At the vdW-DF2 level, O substituting for F (site 3 of 3) in Ba2HF3 (R3m) (1 in 12) (remark: doubtful: it includes the strain energy of another functional's geometry) shows a substitution energy of 4.0 eV.